Relaxed structures from a DFT study of an ordered monolayer of the amine C12H27N (R-NH2 → RNH2*, R = dodecyl) on bare CoSi2(111), ending in a Si-Co-Si trilayer

They can include metastable forms, forms that only their symmetry keeps from distorting, and reference structures, such as a clean host or a free molecule. Many lattices were held, and may come from another functional. Learned potentials proposed many of the starting structures, and made any amorphous part.

A slab (24 C, 9 Co, 54 H, 2 N and 18 Si atoms), relaxed in rev-vdW-DF2 with the first 9 atoms held:
107
Lattice="-5.6293 3.2501 0 0 -6.5001 0 0 0 42" pbc="T T F"
Si -1.876 -3.25 1
Si -3.753 0 1
Si 0 0 1
Co 0 -4.333 1.766
Co -1.877 -1.083 1.766
Co -3.753 2.167 1.766
Si -3.753 -2.167 2.532
Si 0 -2.167 2.532
Si -1.877 1.083 2.532
Si -0.017 -4.344 4.051
Si -1.891 -1.092 4.053
Si -3.77 2.16 4.06
Co -3.763 -2.173 4.88
Co -0.005 -2.173 4.879
Co -1.897 1.081 4.877
Si -1.887 -3.254 5.669
Si -3.76 0.006 5.682
Si -0.004 -0.002 5.65
Si -3.768 -2.164 7.205
Si -0.023 -2.177 7.2
Si -1.896 1.079 7.2
Co -0.023 -0.005 7.943
Co -1.893 -3.258 7.972
Co -3.773 0.006 7.998
Si -0.015 -4.342 8.68
Si -1.892 -1.088 8.668
Si -3.782 2.175 8.651
N -3.791 -4.109 10.589
H -3.603 -3.102 10.73
H -1.811 -4.757 10.905
H -0.664 -2.6 10.854
H -4.745 2.167 10.974
H -3.055 0.503 11.063
C -2.813 1.548 11.326
N -0.444 -2.247 11.802
H -1.317 -1.859 12.173
H -0.421 -4.298 12.441
H -4.501 -0.239 12.421
C -5.565 -0.082 12.661
C -2.893 -4.709 12.825
H -2.454 -3.726 13.068
H -3.953 1.868 13.11
H -2.683 -0.282 13.403
H -1.159 0.589 13.38
C -2.225 0.694 13.657
C -0.091 -3.012 14.146
H -1.165 -2.899 14.388
H -5.277 1.226 14.367
H -5.533 -1.808 14.832
H -4.029 -0.927 14.832
C -5.101 -0.822 15.061
C -2.359 0.943 15.158
H -1.916 -4.581 15.407
H -3.425 1.051 15.412
H -2.181 -1.122 15.799
H -0.661 -0.246 15.799
C -1.736 -0.137 16.04
C -5.274 -0.52 16.551
H -0.721 -3.658 16.785
H -4.836 0.469 16.782
H -5.097 -2.563 17.245
H -3.589 -1.689 17.242
C -4.66 -1.578 17.471
C -1.903 0.151 17.531
H -1.466 -5.367 17.766
H -2.974 0.261 17.764
H -1.733 -1.9 18.215
H -0.214 -1.023 18.215
C -1.291 -0.91 18.444
C -4.837 -1.269 18.96
H -0.285 -4.404 19.188
H -4.397 -0.279 19.187
H -4.665 -3.309 19.662
H -3.156 -2.438 19.661
C -4.227 -2.325 19.887
C -1.471 -0.599 19.928
H -2.542 -0.485 20.153
H -1.034 0.385 20.153
H -1.305 -2.643 20.634
H -5.416 1.484 20.636
C -0.865 -1.651 20.857
C -4.407 -2.012 21.375
H -5.485 -1.897 21.599
H -3.968 -1.021 21.6
H -4.238 -4.051 22.078
H -2.728 -3.181 22.078
C -3.799 -3.067 22.304
C -1.055 -1.324 22.336
H -2.127 -1.208 22.553
H -0.619 -0.338 22.554
H -0.893 -3.356 23.065
H -5.005 0.771 23.065
C -0.454 -2.364 23.281
C -3.978 -2.758 23.793
H -5.056 -2.641 24.018
H -3.538 -1.768 24.02
H -2.299 -3.925 24.51
H -3.811 1.702 24.508
C -3.372 -3.813 24.728
C -0.661 -2.006 24.75
H -1.726 -1.919 24.99
H -0.211 -1.035 24.987
H -0.222 -2.755 25.429
C -3.561 -3.488 26.21
H -4.627 -3.414 26.475
H -3.095 -2.526 26.476
H -3.113 -4.262 26.852

A slab (24 C, 9 Co, 54 H, 2 N and 18 Si atoms), relaxed in rev-vdW-DF2 with the first 9 atoms held:
107
Lattice="-5.6293 3.2501 0 0 -6.5001 0 0 0 42" pbc="T T F"
Si -1.876 -3.25 1
Si -3.753 0 1
Si 0 0 1
Co 0 -4.333 1.766
Co -1.877 -1.083 1.766
Co -3.753 2.167 1.766
Si -3.753 -2.167 2.532
Si 0 -2.167 2.532
Si -1.877 1.083 2.532
Si -1.892 -1.086 4.047
Si -0.017 -4.342 4.062
Si -3.776 2.163 4.06
Co -3.755 -2.167 4.873
Co -0.017 -2.174 4.874
Co -1.899 1.086 4.876
Si -0.01 0.001 5.635
Si -1.885 -3.263 5.707
Si -3.771 0.003 5.701
Si -3.764 -2.17 7.193
Si -0.041 -2.188 7.203
Si -1.915 1.06 7.212
Co -0.024 -0.013 7.916
Co -1.91 -3.27 8.024
Co -3.791 -0.018 8.015
Si -0.006 -4.369 8.702
Si -3.801 2.18 8.693
Si -1.919 -1.115 8.766
H -1.707 -4.512 10.39
H -5.23 1.53 10.574
H -0.773 -5.863 10.71
N -0.772 -4.831 10.703
N -4.218 1.718 10.7
H -3.754 0.798 10.792
H -4.511 -2.942 11.639
C -3.964 -3.874 11.837
H -2.901 -3.585 11.813
C -0.335 -4.186 11.942
H -0.689 -3.139 11.9
H -4.857 -0.896 11.942
H -0.468 -5.9 13.247
H -1.93 -4.948 13.183
C -0.835 -4.861 13.217
H -3.908 0.992 13.239
H -5.448 1.841 13.192
C -4.353 2.004 13.178
C -3.94 -3.698 14.416
H -2.851 -3.535 14.409
H -4.376 -2.69 14.383
C -0.41 -4.119 14.483
H -0.826 -3.093 14.465
H -4.94 -0.735 14.485
H -3.924 1.081 15.729
H -5.446 1.957 15.722
C -4.348 2.104 15.715
H -0.427 -5.841 15.785
H -1.929 -4.957 15.77
C -0.837 -4.82 15.77
C -0.413 -4.078 17.037
C -3.925 -3.657 16.985
H -2.834 -3.51 16.981
H -0.837 -3.056 17.028
H -4.344 -2.639 16.979
H -4.944 -0.683 17.03
H -0.408 -5.811 18.325
H -1.917 -4.938 18.327
C -0.826 -4.793 18.322
H -3.917 1.105 18.277
H -5.436 1.986 18.28
C -4.338 2.129 18.272
C -3.911 -3.637 19.543
H -2.82 -3.493 19.535
H -4.328 -2.618 19.539
C -0.403 -4.06 19.593
H -0.825 -3.037 19.59
H -4.934 -0.666 19.588
H -3.898 1.128 20.838
H -5.419 2.006 20.84
C -4.321 2.151 20.831
H -0.396 -5.794 20.885
H -1.906 -4.922 20.886
C -0.815 -4.776 20.879
C -0.385 -4.034 22.143
C -3.894 -3.614 22.102
H -2.804 -3.466 22.095
H -0.808 -3.01 22.126
H -4.316 -2.597 22.099
H -4.917 -0.638 22.124
H -3.879 1.144 23.381
H -5.403 2.017 23.383
C -4.306 2.165 23.383
H -0.358 -5.735 23.481
H -1.87 -4.864 23.483
C -0.779 -4.719 23.452
H -0.744 -2.905 24.613
H -4.854 -0.53 24.61
C -0.318 -3.923 24.675
C -3.893 -3.613 24.665
H -2.803 -3.463 24.665
H -4.316 -2.599 24.665
C -4.313 2.153 25.938
C -0.669 -4.534 26.03
H -3.866 1.146 25.986
H -5.407 2.023 25.983
H -0.226 -5.531 26.153
H -1.753 -4.642 26.161
H -4.004 -3.801 26.842
H -0.297 -3.903 26.854

A slab (24 C, 9 Co, 54 H, 2 N and 18 Si atoms), relaxed in rev-vdW-DF2 with the first 9 atoms held:
107
Lattice="-5.6293 3.2501 0 0 -6.5001 0 0 0 42" pbc="T T F"
Si -1.876 -3.25 1
Si -3.753 0 1
Si 0 0 1
Co 0 -4.333 1.766
Co -1.877 -1.083 1.766
Co -3.753 2.167 1.766
Si -3.753 -2.167 2.532
Si 0 -2.167 2.532
Si -1.877 1.083 2.532
Si -0.019 -4.347 4.048
Si -1.895 -1.093 4.051
Si -3.773 2.153 4.063
Co -3.766 -2.178 4.872
Co -0.016 -2.177 4.882
Co -1.889 1.078 4.88
Si -1.894 -3.259 5.698
Si -3.76 -0.001 5.685
Si -0.001 -0.009 5.69
Si -3.781 -2.18 7.193
Si -0.032 -2.196 7.208
Si -1.893 1.068 7.206
Co -1.923 -3.281 8.011
Co -3.787 -0.006 7.987
Co -5.622 3.227 8.001
Si -1.896 -1.088 8.611
Si -0.031 -4.348 8.728
Si -3.767 2.134 8.791
H -0.209 -1.129 10.651
H -3.41 -1.386 10.791
N -3.778 2.028 10.791
H -3.074 1.316 11.03
H -3.435 -3.531 11.15
H -1.995 -1.882 11.438
C -5.112 1.744 11.397
H -5.251 0.651 11.454
N -3.004 -1.858 11.617
H -4.948 -3.039 12.683
C -5.374 2.448 12.733
H -0.832 -0.638 12.814
C -3.319 -1.144 12.853
H -4.416 -1.024 12.9
H -2.899 -0.113 12.873
H -1.749 -2.038 14.04
H -5.316 0.708 14.014
H -3.802 1.607 13.985
C -4.901 1.734 14.001
H -3.26 -2.914 14.072
C -2.841 -1.898 14.088
H -4.91 -3.022 15.288
H -0.781 -0.657 15.286
C -5.318 2.456 15.285
C -3.224 -1.186 15.383
H -4.32 -1.037 15.405
H -2.794 -0.166 15.386
H -3.21 -2.94 16.643
H -1.7 -2.066 16.639
C -2.791 -1.922 16.648
H -5.319 0.713 16.57
H -3.8 1.596 16.571
C -4.898 1.737 16.567
H -4.905 -3.019 17.847
H -0.784 -0.643 17.842
C -5.322 2.462 17.845
C -3.207 -1.201 17.93
H -4.305 -1.055 17.929
H -2.782 -0.178 17.932
H -5.333 0.717 19.127
H -3.811 1.595 19.131
C -4.909 1.74 19.126
H -3.212 -2.944 19.206
H -1.701 -2.074 19.21
C -2.792 -1.927 19.208
H -4.912 -3.015 20.405
H -0.793 -0.636 20.401
C -5.331 2.467 20.403
C -3.214 -1.2 20.485
H -4.312 -1.053 20.479
H -2.789 -0.177 20.484
H -5.34 0.718 21.677
H -3.818 1.596 21.681
C -4.916 1.741 21.68
H -3.224 -2.937 21.771
H -1.713 -2.067 21.776
C -2.804 -1.92 21.77
H -4.916 -3.023 22.972
C -3.231 -1.184 23.042
H -4.329 -1.041 23.029
H -0.796 -0.646 22.969
H -2.808 -0.162 23.032
C -5.334 2.459 22.962
H -5.333 0.698 24.213
H -3.812 1.576 24.214
C -4.908 1.719 24.228
H -3.243 -2.908 24.346
H -1.735 -2.038 24.346
C -2.825 -1.89 24.337
C -5.32 2.431 25.512
H -4.886 -3.065 25.567
C -3.255 -1.146 25.606
H -4.352 -1.003 25.591
H -0.778 -0.69 25.564
H -2.831 -0.124 25.59
H -5.001 1.873 26.407
C -2.849 -1.845 26.906
H -3.289 -2.851 26.978
H -1.757 -1.962 26.978
H -3.181 -1.274 27.786

A slab (24 C, 9 Co, 54 H, 2 N and 18 Si atoms), relaxed in rev-vdW-DF2 with the first 9 atoms held:
107
Lattice="-5.6293 3.2501 0 0 -6.5001 0 0 0 42" pbc="T T F"
Si -1.876 -3.25 1
Si -3.753 0 1
Si 0 0 1
Co 0 -4.333 1.766
Co -1.877 -1.083 1.766
Co -3.753 2.167 1.766
Si -3.753 -2.167 2.532
Si 0 -2.167 2.532
Si -1.877 1.083 2.532
Si -0.017 -4.344 4.049
Si -1.897 -1.092 4.062
Si -3.772 2.154 4.051
Co -3.764 -2.175 4.879
Co -0.021 -2.173 4.876
Co -1.888 1.076 4.879
Si -1.885 -3.246 5.688
Si -3.757 -0.005 5.665
Si -0.015 -0.008 5.68
Si -3.784 -2.182 7.2
Si -0.027 -2.178 7.201
Si -1.897 1.079 7.205
Co -1.899 -3.244 8.002
Co -3.779 -0.015 7.961
Co -0.031 -0.017 7.983
Si -0.018 -4.349 8.688
Si -1.918 -1.078 8.701
Si -3.768 2.153 8.657
N -1.886 -0.906 10.666
H -1.748 0.103 10.841
H -4.28 -2.77 10.894
H -0.991 -2.757 10.924
H -5.494 1.838 10.867
H -2.801 -1.21 11.074
C -0.826 -1.732 11.298
H -2.304 -3.935 11.93
N -3.951 -2.641 11.867
H -3.832 1.713 11.968
C -3.321 -3.885 12.354
H -4.784 -2.418 12.423
C -0.84 -1.7 12.821
H -0.604 -3.826 13.003
H -4.717 0.284 12.986
H -1.886 -1.688 13.168
H -0.387 -0.764 13.195
C -0.112 -2.919 13.394
C -3.263 -3.951 13.879
H -1.526 -5.236 13.994
H -3.04 0.397 13.995
H -4.289 -3.915 14.284
H -2.77 -3.048 14.273
C -2.55 1.297 14.401
C -0.064 -2.989 14.919
H -5.476 -1.886 15.028
H -3.958 -1.024 15.019
H -1.088 -2.952 15.326
H -5.2 1.162 15.32
C -4.979 -0.989 15.434
C -2.489 1.2 15.93
H -2.262 -0.949 16.032
H -0.749 -0.081 16.029
H -1.997 -4.401 16.336
H -3.511 1.231 16.342
C -1.771 -0.052 16.442
H -4.69 -3.243 17.039
H -3.175 -2.375 17.037
C -4.916 -1.094 16.957
H -0.308 -4.317 17.373
H -4.423 -0.199 17.37
C -4.196 -2.348 17.453
C -1.705 -0.159 17.97
H -1.477 -2.308 18.06
H -5.593 1.811 18.059
H -1.213 -5.762 18.38
H -2.726 -0.13 18.384
C -0.984 -1.413 18.475
C -4.129 -2.462 18.976
H -2.388 -3.741 19.051
H -3.901 1.89 19.053
H -5.149 -2.436 19.393
H -3.637 -1.568 19.391
C -3.408 -3.715 19.467
C -0.915 -1.53 20.002
H -0.684 -3.678 20.073
H -4.802 0.442 20.073
H -1.936 -1.507 20.418
H -0.423 -0.635 20.417
C -0.191 -2.787 20.495
C -3.34 -3.832 20.99
H -1.599 -5.106 21.056
H -3.111 0.523 21.057
H -4.358 -3.81 21.41
H -2.847 -2.939 21.408
C -2.617 1.414 21.475
C -0.112 -2.924 22.022
H -5.511 -1.827 22.06
H -3.994 -0.953 22.058
H -1.129 -2.906 22.444
H -5.247 1.216 22.444
C -5.01 -0.942 22.488
C -2.553 1.305 22.996
H -2.028 0.391 23.322
H -2.032 -4.336 23.436
H -3.557 1.29 23.438
C -4.905 -1.12 24.005
H -4.371 -2.053 24.25
H -0.265 -4.425 24.483
H -4.357 -0.295 24.481

A slab (24 C, 12 Co, 54 H, 2 N and 24 Si atoms), relaxed in rev-vdW-DF2 with the first 12 atoms held:
116
Lattice="-7.5057 0 0 0 -6.5001 0 0 0 42" pbc="T T F"
Si -5.629 -3.25 1
Si -1.876 -3.25 1
Si -3.753 0 1
Si 0 0 1
Co -3.753 -4.333 1.766
Co 0 -4.333 1.766
Co -5.629 -1.083 1.766
Co -1.877 -1.083 1.766
Si -5.629 -5.417 2.532
Si -1.877 -5.417 2.532
Si -3.753 -2.167 2.532
Si 0 -2.167 2.532
Si -7.496 -4.355 4.044
Si -5.635 -1.098 4.044
Si -3.748 -4.332 4.055
Si -1.882 -1.097 4.057
Co -5.603 -5.426 4.881
Co -1.876 -5.424 4.868
Co -3.762 -2.162 4.878
Co -0.013 -2.192 4.873
Si -7.499 -0.013 5.626
Si -5.626 -3.256 5.681
Si -1.891 -3.252 5.687
Si -3.731 0 5.729
Si -5.579 -5.427 7.207
Si -1.851 -5.428 7.198
Si -3.773 -2.175 7.201
Si -0.006 -2.178 7.198
Co -7.46 -0.004 7.887
Co -5.639 -3.263 7.978
Co -1.902 -3.261 7.994
Co -3.702 -0.012 8.057
Si -3.759 -4.353 8.724
Si -0.01 -4.337 8.673
Si -5.592 -1.085 8.706
Si -1.837 -1.105 8.696
H -0.106 -1.191 10.497
H -0.946 -6.279 10.595
N -1.067 -0.807 10.577
N -3.926 -3.952 10.727
H -4.024 -2.923 10.685
H -5.963 -4.244 10.947
H -3.006 -4.17 11.137
H -4.968 -5.656 11.349
C -5.048 -4.561 11.481
H -2.871 -1.042 11.579
H -1.755 -2.439 11.651
C -1.814 -1.34 11.73
H -5.836 -2.148 12.613
H -0.728 -5.313 12.667
H -4.097 -2.259 12.869
H -2.452 -5.54 13.012
C -5.113 -4.169 12.958
C -1.317 -0.871 13.091
C -5.063 -2.662 13.221
H -0.269 -1.194 13.244
C -1.437 -5.864 13.317
H -6.056 -4.582 13.368
H -4.302 -4.66 13.528
H -1.913 -1.392 13.863
H -0.669 -3.414 14.435
H -5.758 -0.232 14.408
H -4.029 -0.502 14.635
H -2.391 -3.671 14.734
C -5.218 -2.308 14.701
C -1.21 -5.48 14.778
C -5.027 -0.821 14.996
H -0.197 -5.8 15.092
C -1.38 -3.991 15.057
H -6.214 -2.628 15.062
H -4.485 -2.89 15.293
H -1.915 -6.051 15.413
H -5.68 -4.9 16.19
H -0.676 -1.56 16.22
H -3.958 -5.182 16.451
C -1.183 -3.638 16.531
H -2.393 -1.847 16.52
C -5.164 -0.478 16.481
C -4.966 -5.496 16.789
H -0.169 -3.95 16.85
C -1.376 -2.156 16.837
H -6.163 -0.794 16.84
H -1.886 -4.233 17.145
H -4.436 -1.074 17.063
H -5.656 -3.08 17.946
H -0.678 -6.23 17.976
H -3.935 -3.352 18.229
C -5.133 -5.15 18.269
C -1.179 -1.803 18.311
H -2.395 -0.021 18.26
H -6.138 -5.467 18.609
C -4.945 -3.665 18.562
H -0.161 -2.104 18.629
C -1.382 -0.319 18.596
H -4.414 -5.737 18.872
H -1.876 -2.398 18.931
H -0.667 -4.382 19.672
H -5.624 -1.227 19.661
H -2.397 -4.638 19.897
H -3.906 -1.515 19.934
C -5.128 -3.291 20.033
C -1.206 -6.429 20.064
C -1.404 -4.93 20.288
C -4.916 -1.799 20.287
H -6.145 -3.578 20.364
H -0.196 -0.223 20.409
H -4.428 -3.878 20.659
H -1.92 -0.499 20.69
C -1.279 -4.495 21.746
C -5.082 -1.396 21.75
H -1.409 -3.405 21.853
H -4.928 -0.313 21.892
H -6.092 -1.641 22.118
H -0.29 -4.755 22.158
H -2.04 -4.986 22.374
H -4.359 -1.924 22.393

A slab (24 C, 12 Co, 54 H, 2 N and 24 Si atoms), relaxed in rev-vdW-DF2 with the first 12 atoms held:
116
Lattice="-7.5057 0 0 0 -6.5001 0 0 0 42" pbc="T T F"
Si -5.629 -3.25 1
Si -1.876 -3.25 1
Si -3.753 0 1
Si 0 0 1
Co -3.753 -4.333 1.766
Co 0 -4.333 1.766
Co -5.629 -1.083 1.766
Co -1.877 -1.083 1.766
Si -5.629 -5.417 2.532
Si -1.877 -5.417 2.532
Si -3.753 -2.167 2.532
Si 0 -2.167 2.532
Si -0.001 -4.335 4.047
Si -5.625 -1.092 4.039
Si -1.874 -1.101 4.044
Si -3.757 -4.362 4.059
Co -5.645 -5.428 4.888
Co -1.87 -5.438 4.888
Co -7.492 -2.155 4.878
Co -3.754 -2.192 4.871
Si -1.867 -3.259 5.647
Si -5.626 -3.263 5.699
Si -3.759 -0.007 5.659
Si 0 -0.009 5.742
Si -5.647 -5.441 7.21
Si -1.872 -5.441 7.214
Si -7.478 -2.172 7.19
Si -3.754 -2.184 7.189
Co -1.859 -3.264 7.925
Co -3.772 -0.013 7.948
Co -5.609 -3.272 8.01
Co 0 -0.029 8.082
Si -7.492 -4.346 8.664
Si -3.731 -4.33 8.693
Si -5.609 -1.12 8.74
Si -1.904 -1.109 8.652
H -2.986 -5.538 10.588
N -3.421 -4.599 10.611
H -0.865 -2.739 10.633
H -5.447 -5.069 10.98
H -2.677 -3.921 10.969
C -4.598 -4.623 11.527
N -1.255 -2.961 11.561
H -4.859 -3.571 11.737
H -1.729 -0.947 11.727
H -0.617 -3.647 11.981
H -6.75 -1.21 12.177
C -1.329 -1.743 12.379
H -4.158 -6.472 12.536
C -4.311 -5.409 12.808
H -2.21 -4.925 12.969
C -7.499 -1.309 12.987
H -2.065 -1.904 13.191
H -5.222 -5.385 13.435
H -0.111 -0.305 13.436
C -3.108 -4.91 13.613
H -6.87 -3.293 13.629
H -3.261 -3.848 13.89
H -4.896 -1.823 14.016
C -7.014 -2.282 14.063
H -2.704 -0.3 14.575
H -0.697 -5.246 14.848
H -0.305 -2.395 14.824
C -5.72 -1.865 14.757
C -2.805 -5.737 14.863
H -5.83 -0.835 15.148
H -5.216 -3.829 15.516
H -3.661 -5.697 15.564
C -1.528 -5.291 15.58
C -5.339 -2.799 15.904
H -3.218 -2.361 15.937
H -1.653 -4.256 15.953
H -0.999 -0.74 16.352
H -6.181 -2.849 16.623
C -4.072 -2.376 16.643
C -1.123 -6.208 16.736
H -6.515 -5.733 16.707
H -4.188 -1.332 16.996
C -7.343 -5.778 17.444
H -1.949 -6.26 17.472
H -3.621 -4.319 17.486
H -7.461 -4.746 17.827
C -3.735 -3.273 17.832
H -1.614 -2.832 17.878
H -6.823 -1.234 18.216
H -4.591 -3.283 18.535
H -4.827 -6.256 18.593
C -2.472 -2.846 18.58
C -6.948 -0.202 18.598
H -2.589 -1.803 18.931
C -5.668 -6.271 19.316
H -0.274 -0.25 19.328
H -2.033 -4.793 19.412
H -5.781 -5.226 19.665
C -2.144 -3.75 19.767
H -0.024 -3.312 19.83
H -5.198 -1.71 20.161
H -3.005 -3.761 20.463
C -0.884 -3.342 20.53
C -5.299 -0.661 20.503
H -3.178 -0.246 20.478
H -1 -2.308 20.91
H -6.132 -0.661 21.234
C -4.01 -0.233 21.207
H -0.463 -5.313 21.312
H -4.108 -5.68 21.532
C -0.554 -4.278 21.694
H -5.914 -3.882 21.745
H -3.547 -2.164 22.117
H -1.404 -4.289 22.403
C -6.78 -3.886 22.43
C -3.657 -1.106 22.41
H -6.863 -2.873 22.858
H -2.711 -0.788 22.877
H -4.444 -1.055 23.181
H -6.552 -4.58 23.254

A slab (24 C, 12 Co, 54 H, 2 N and 24 Si atoms), relaxed in rev-vdW-DF2 with the first 12 atoms held:
116
Lattice="3.7529 6.5001 0 -3.7529 6.5001 0 0 0 42" pbc="T T F"
Si 0 0 1
Si -1.876 3.25 1
Si 1.877 3.25 1
Si 0 6.5 1
Co 0 2.167 1.766
Co -1.877 5.417 1.766
Co 1.876 5.417 1.766
Co 0 8.667 1.766
Si 0 4.333 2.532
Si -1.877 7.583 2.532
Si 1.876 7.583 2.532
Si 0 10.834 2.532
Si 0.002 2.163 4.047
Si -1.874 5.411 4.05
Si 1.88 5.412 4.066
Si 0.002 8.666 4.052
Co -0.004 4.328 4.883
Co -1.878 7.585 4.86
Co 1.882 7.594 4.885
Co 0.01 10.833 4.891
Si 0.003 6.504 5.649
Si 0.001 0.005 5.675
Si -1.872 3.258 5.727
Si 1.878 3.257 5.666
Si -0.002 4.327 7.207
Si -1.885 7.578 7.166
Si 1.89 7.595 7.207
Si 0.02 10.837 7.214
Co 0.006 6.494 7.938
Co 3.75 6.499 7.989
Co -1.868 9.758 7.965
Co -1.867 3.253 8.075
Si -0.02 8.64 8.613
Si 0.034 2.167 8.693
Si -1.866 5.449 8.715
Si 1.879 5.426 8.71
H 0.793 4.79 10.747
N 1.674 5.322 10.658
H 1.032 7.316 10.806
H 0.616 9.997 10.846
H 2.449 4.701 11.055
H -0.009 0.162 11.279
C 1.578 6.599 11.442
H -0.689 9.168 11.375
H -0.755 1.716 11.559
N -0.101 9.983 11.589
C 2.947 7.156 11.866
H 0.953 6.401 12.332
H -1.188 3.792 12.378
H -2.175 5.228 12.681
C 0.512 9.865 12.916
C -1.975 4.203 13.043
H -2.128 7.404 13.231
H 0.754 8.812 13.173
H 0.66 2.369 13.426
C 3.238 7.058 13.366
H 3.321 5.997 13.674
H -0.22 10.204 13.671
C 0.751 1.32 13.772
H 2.381 7.467 13.935
H 0.613 4.644 14.17
H -0.39 6.089 14.367
C -1.495 4.232 14.491
C -0.238 5.06 14.746
H -1.323 3.196 14.842
H -2.314 4.625 15.126
H -0.61 8.227 15.14
C -2.728 7.811 15.28
H -1.622 9.663 15.303
H -2.61 6.768 15.63
C -1.495 8.627 15.671
H 0.139 1.706 15.814
H 2.229 5.53 16.04
C 0.11 5.107 16.233
H 1.216 6.968 16.19
H 0.25 4.074 16.607
C 1.347 5.937 16.572
H -0.759 5.507 16.79
H 0.916 9.092 16.959
H -0.095 10.531 17.103
C -1.198 8.671 17.17
C 0.042 9.506 17.5
H -1.063 7.641 17.555
H -2.073 9.08 17.712
H -0.009 12.901 17.937
C 1.625 5.98 18.074
H 2.731 7.839 18.074
H 1.747 4.946 18.451
C 2.852 6.806 18.455
H 0.735 6.383 18.596
H -1.276 3.505 18.761
H -2.286 4.945 18.905
C 0.364 9.583 18.992
C -2.148 3.921 19.304
H 0.503 8.56 19.393
H -0.506 10 19.535
H -2.272 7.254 19.828
H 0.478 2.2 19.94
C 3.113 6.848 19.961
C 0.592 1.172 20.338
H 3.231 5.815 20.341
H 2.222 7.256 20.476
H 0.31 4.417 20.588
H -0.698 5.87 20.736
C -1.822 4 20.797
C -0.577 4.834 21.093
H -1.689 2.978 21.194
H 1.062 10.92 21.337
H -0.748 8.116 21.737
C -2.897 7.74 21.843
H -1.737 9.59 21.837
H -0.359 4.876 22.172
H -2.797 6.714 22.241
C -1.651 8.551 22.197
H -0.027 1.675 22.347
H -1.487 8.588 23.285

A slab (24 C, 15 Co, 54 H, 2 N and 30 Si atoms), relaxed in rev-vdW-DF2 with the first 15 atoms held:
125
Lattice="-9.3821 3.2501 0 0 -6.5001 0 0 0 42" pbc="T T F"
Si -5.629 -3.25 1
Si -1.876 -3.25 1
Si -7.506 0 1
Si -3.753 0 1
Si 0 0 1
Co -3.753 -4.333 1.766
Co 0 -4.333 1.766
Co -5.629 -1.083 1.766
Co -1.877 -1.083 1.766
Co -7.506 2.167 1.766
Si -1.877 -5.417 2.532
Si -7.506 -2.167 2.532
Si -3.753 -2.167 2.532
Si 0 -2.167 2.532
Si -5.629 1.083 2.532
Si -3.741 -4.338 4.048
Si -9.369 -1.098 4.048
Si -5.621 -1.089 4.048
Si -1.879 -1.092 4.066
Si -7.498 2.154 4.061
Co -1.866 -5.417 4.876
Co -7.491 -2.185 4.873
Co -3.756 -2.173 4.892
Co -0.002 -2.173 4.874
Co -5.618 1.091 4.878
Si -7.5 -0.001 5.644
Si -5.629 -3.255 5.724
Si -1.881 -3.245 5.701
Si -3.741 0.001 5.676
Si -9.379 3.241 5.684
Si -1.858 -5.414 7.197
Si -7.501 -2.193 7.187
Si -3.754 -2.177 7.219
Si -9.357 1.057 7.207
Si -5.622 1.076 7.202
Co -7.483 -0.036 7.926
Co -1.86 -3.244 8.014
Co -3.735 0.001 7.97
Co -9.377 3.22 7.997
Co -5.643 -3.274 8.056
Si -3.74 -4.333 8.696
Si -9.377 -1.11 8.697
Si -5.618 -1.09 8.706
Si -1.867 -1.082 8.725
Si -7.519 2.147 8.72
H -7.987 0.545 10.471
H -3.324 -1.509 10.614
N -2.348 -1.177 10.713
H -5.559 1.271 10.714
N -7.644 1.506 10.661
H -2.638 0.89 10.819
H -0.213 -6.086 11.17
H -1.814 -1.938 11.158
H -8.375 2.033 11.158
H -6.238 -2.873 11.304
C -6.372 1.493 11.431
C -2.305 0.087 11.504
C -0.91 -6.114 12.031
H -1.086 -3.974 12.014
C -6.165 -3.654 12.088
H -4.007 -3.609 12.057
H -6.398 0.682 12.182
H -3.031 0.031 12.333
H -8.093 -1.249 12.637
H -0.589 -0.419 12.726
C -0.857 -4.767 12.755
H -6.984 -3.473 12.812
C -4.823 -3.528 12.804
H -4.884 -1.37 12.861
C -8.886 -1.237 13.411
H -1.654 -4.722 13.523
H -4.686 -4.374 13.507
H -8.986 0.926 13.47
C -4.719 -2.209 13.569
H -2.559 -2.003 13.579
H -8.645 -2.064 14.108
C -8.84 0.085 14.179
H -5.549 -2.151 14.299
C -3.396 -2.001 14.305
H -6.676 0.236 14.271
H -3.63 0.146 14.459
H -0.313 -3.118 14.881
H -3.21 -2.861 14.977
H -1.229 -0.402 15.029
C -7.541 0.304 14.958
H -7.645 2.465 14.975
C -3.371 -0.706 15.119
H -7.412 -0.523 15.684
C -7.496 1.64 15.7
C -2.029 -0.425 15.794
H -5.339 1.833 15.759
H -2.25 -4.777 15.905
H -4.17 -0.743 15.884
H -8.35 1.698 16.402
H -6.351 -2.465 16.498
H -9.244 -2.116 16.511
H -1.776 -1.267 16.468
C -6.192 1.878 16.464
C -2.01 -5.618 16.586
C -6.164 -3.29 17.214
H -4.013 -3.024 17.226
H -6.035 1.052 17.186
C -0.669 -5.35 17.27
H -0.821 -3.192 17.338
H -2.815 0.867 17.345
H -7.001 -3.259 17.936
H -0.446 -6.182 17.967
C -0.616 -4.028 18.036
C -4.851 -3.022 17.951
H -5.097 -0.877 18.02
H -7.847 -0.583 17.974
H -4.645 -3.854 18.654
C -4.851 -1.698 18.719
H -2.694 -1.363 18.681
C -8.655 -0.538 18.728
H -1.428 -4.003 18.787
H -8.766 1.639 18.788
H -8.457 -1.369 19.431
C -3.521 -1.399 19.41
H -5.666 -1.713 19.466
C -8.585 0.794 19.473
H -3.546 -0.432 19.937
H -7.598 0.948 19.939
H -3.273 -2.177 20.151
H -9.344 0.846 20.27
